Computed values

* SiOCH, modeled as methylated amorphous SiO2 with 2.8 Si-CH3 and 1.4 OH per nm², 1,2,4-triazole adsorbed, cell footprint 1.45 nm², gas pressure set to 10 Pa: transition-state theory on optB88-vdW//r²SCAN+rVV10 (remark: not checked against measurements; one patch of a glass that a learned potential made; the slab may have a lower form) log10 of the equilibrium fractional coverage by the intact molecule, ignoring reactions (250 °C) -3.1
* clean Mo(110) surface, bis(ethylbenzene)molybdenum adsorbed on a full inhibitor layer of 3-hexyne (bound by hexyne → C6H9* + ½ H2; 3.3 per nm²), cell footprint 1.54 nm², gas pressure set to 10 Pa: transition-state theory on r²SCAN+rVV10 (remark: not checked against measurements; a structure isn't fully relaxed; with estimated vibrations) log10 of the equilibrium fractional coverage by the intact molecule, ignoring reactions (250 °C) -7.3
* β-Si3N4(0001) with 6.0 OH and 6.0 NH per nm², carrying the product of O-H* + MoF6 → O-MoF5* + HF, H2 adsorbed, cell footprint 1.50 nm², gas pressure set to 10 Pa: transition-state theory on HSE06-D3(BJ)//r²SCAN+rVV10 (remark: not checked against measurements; the slab has a lower form) log10 of the equilibrium fractional coverage by the intact molecule, ignoring reactions (250 °C) -7.7
* clean Ru(0001) surface, RuO4 adsorbed on a full inhibitor layer of N,N-dimethylaniline (bound by PhNMe2 → C8H10N* + ½ H2; 1.9 per nm²), less one molecule per cell,, cell footprint 1.57 nm², gas pressure set to 10 Pa: transition-state theory on rev-vdW-DF2//r²SCAN+rVV10 (remark: not checked against measurements; with estimated vibrations) log10 of the equilibrium fractional coverage by the intact molecule, ignoring reactions (250 °C) 0.0
* a-HfO2 (6.7 OH/nm²), tetrakis(ethylmethylamido)hafnium adsorbed on a full inhibitor layer of butylphosphonic acid (bound by BuPO3H2 + OH* → PC4H10O3* + H2O; 3.3 per nm²), less one molecule per cell,, cell footprint 1.19 nm², gas pressure set to 10 Pa: transition-state theory on optB88-vdW//r²SCAN+rVV10 (remark: not checked against measurements; one patch of a glass that a learned potential made; with estimated vibrations) log10 of the equilibrium fractional coverage by the intact molecule, ignoring reactions (250 °C) -0.3
* clean W(110) surface, NH3 adsorbed on a full inhibitor layer of acetylacetone (enol) (bound by Hacac → C5H7O2* + ½ H2; 2.7 per nm²), cell footprint 1.48 nm², gas pressure set to 10 Pa: transition-state theory on optB88-vdW//r²SCAN+rVV10 (remark: r2SCAN+rVV10 missed its lab check on layers' densities and losses) log10 of the equilibrium fractional coverage by the intact molecule, ignoring reactions (250 °C) -9.9
* pristine RuO2(110), H2 adsorbed, cell footprint 1.18 nm², gas pressure set to 10 Pa: transition-state theory on r²SCAN+rVV10 (remark: r2SCAN+rVV10's magnetism here may be an artefact) log10 of the equilibrium fractional coverage by the intact molecule, ignoring reactions (250 °C) -6.2
* a-TiO2 (4.1 OH/nm²), bis(tert-butylimido)bis(dimethylamido)molybdenum adsorbed, cell footprint 1.46 nm², gas pressure set to 10 Pa: transition-state theory on rev-vdW-DF2//r²SCAN+rVV10 (remark: not checked against measurements; one patch of a glass that a learned potential made) log10 of the equilibrium fractional coverage by the intact molecule, ignoring reactions (250 °C) -8.6
* AlN(0001) fully covered by NH2 and NH3 in a 3:1 ratio, one per top Al site, dimethylbis(methylcyclopentadienyl)hafnium adsorbed, cell footprint 1.00 nm², gas pressure set to 10 Pa: transition-state theory on HSE06-D3(BJ)//r²SCAN+rVV10 (remark: not checked against measurements; the polar slab has an unscreened field) log10 of the equilibrium fractional coverage by the intact molecule, ignoring reactions (250 °C) -6.6
* pristine TiN(100), tricarbonyl(1,3-cyclohexadiene)ruthenium adsorbed on a full inhibitor layer of bis(dimethylamino)dimethylsilane (bound by SiMe2(NMe2)2 → SiC4H12N* + C2H6N*; 1.1 per nm²), cell footprint 1.78 nm², gas pressure set to 10 Pa: transition-state theory on optB88-vdW//r²SCAN+rVV10 (remark: not checked against measurements; with estimated vibrations) log10 of the equilibrium fractional coverage by the intact molecule, ignoring reactions (250 °C) -7.6
* clean (001) surface of C54-type TiSi2, trichloro(cyclopentadienyl)hafnium adsorbed, cell footprint 1.57 nm², gas pressure set to 10 Pa: transition-state theory on rev-vdW-DF2//r²SCAN+rVV10 (remark: not checked against measurements; includes a rearrangement of the surface; the slab has a lower form) log10 of the equilibrium fractional coverage by the intact molecule, ignoring reactions (250 °C) 0.0
* a-Al2O3 (7.2 OH/nm²), bis(tert-butylimido)bis(dimethylamido)molybdenum adsorbed on a full inhibitor layer of ethanol (bound by EtOH + OH* → C2H5O* + H2O; 5.4 per nm²), cell footprint 1.11 nm², gas pressure set to 10 Pa: transition-state theory on rev-vdW-DF2//r²SCAN+rVV10 (remark: not checked against measurements; crowded by its periodic images; one patch of a glass that a learned potential made; the slab has a lower form; with estimated vibrations) log10 of the equilibrium fractional coverage by the intact molecule, ignoring reactions (250 °C) -9.2
* clean Cu(111) surface, tetrakis(dimethylamido)hafnium adsorbed on a full inhibitor layer of 1,3-dimethylimidazol-2-ylidene (bound by IMe → C5H7N2* + ½ H2; 3.4 per nm²), less one molecule per cell,, cell footprint 1.48 nm², gas pressure set to 10 Pa: transition-state theory on optB88-vdW//r²SCAN+rVV10 (remark: not checked against measurements; with estimated vibrations) log10 of the equilibrium fractional coverage by the intact molecule, ignoring reactions (250 °C) -4.4
* native copper oxide modeled as Cu2O(100) with 5.6 bridging OH nm⁻², HfI4 adsorbed, cell footprint 1.43 nm², gas pressure set to 10 Pa: transition-state theory on rev-vdW-DF2//r²SCAN+rVV10 (remark: not checked against measurements; includes a rearrangement of the surface) log10 of the equilibrium fractional coverage by the intact molecule, ignoring reactions (250 °C) -0.2
* OH-terminated wz-CoO(0001), 5.7 bridge-bonded OH per nm², a model for cobalt's native oxide, bis(ethylcyclopentadienyl)ruthenium adsorbed, cell footprint 1.40 nm², gas pressure set to 10 Pa: transition-state theory on r²SCAN+rVV10 (remark: not checked against measurements) log10 of the equilibrium fractional coverage by the intact molecule, ignoring reactions (250 °C) -4.2
* a-WO3 surface (4.1 OH nm⁻²) representing the native oxide of tungsten, tricarbonyl(trimethylenemethane)ruthenium adsorbed, cell footprint 1.46 nm², gas pressure set to 10 Pa: transition-state theory on r²SCAN+rVV10 (remark: not checked against measurements; one patch of a glass that a learned potential made) log10 of the equilibrium fractional coverage by the intact molecule, ignoring reactions (250 °C) -7.1